compound, symmetry, system, method, result
Cs3RbLi2In2I12, R3m, -, PET-MAD-S 1.6 (machine-learned potential), bulk modulus B 13 GPa
ordered Zr0.25Ti0.75O2, C222, -, GFN1-xTB (tight binding), volume 10.8 Å³/atom
K2PbSnCl6, P4/mmm, -, r2SCAN, orientationally averaged effective hole mass (harmonic average) 0.141 m_0
Pb3GeSn2, Imm2, -, PBEsol, volume 35.8 Å³/atom
TiNb3WC5, R3m, -, PBEsol, crystal density 8.909 g/cm^3; average nearest-neighbour interatomic distance 2.188 angstrom; lattice parameter a 3.113 angstrom; lattice constant c 38.02 angstrom; average of the 6 shortest interatomic distances from the Ti site 2.177 angstrom
vacancy-ordered double perovskite cesium hexachlorohafnate, -, -, PBEsol, volume 30.6 Å³/atom
ordered HgS0.5Te0.5, R3m, under uniaxial strain of -0.75% in the [11-20] direction, Stillinger-Weber (force field), energy difference ΔE with respect to the unstrained lattice 0.213 meV per atom; σ_uniaxial (tensile > 0) -0.298 GPa
AlB4N5, R3m, -, PBE, orientationally averaged effective hole mass (harmonic average) 0.977 m_0
Mn6AuGaC2, P4/mmm, -, r2SCAN, DOS(EF) 0.432 states/eV per atom; spin polarisation in the vicinity of the Fermi level -22.60 %; maximum local spin moment 3.014 μB
Mn3Sn, I4/mmm, -, PBEsol, crystal density 8.633 g/cm^3; average nearest-neighbour interatomic distance 2.659 angstrom; lattice parameter a 3.862 angstrom; lattice constant c 7.313 angstrom; average of the 12 shortest interatomic distances from the Sn site 2.683 angstrom
ordered Mg0.5Zn0.5O, P-4m2, +2.4% biaxial strain parallel to (100), LDA, volume 11.9 Å³/atom
Zr3N2O3, Cmcm, under uniaxial strain of +0.5% in the [001] direction, PBEsol, calculated lowest direct bandgap 2.904 eV